compound & symmetry & method & calculated smallest direct gap [eV] \\
\hline
cubic HgMgTe2 & F-43m, No. 216 & hybrid DFT (HSE06) & 1.07 \\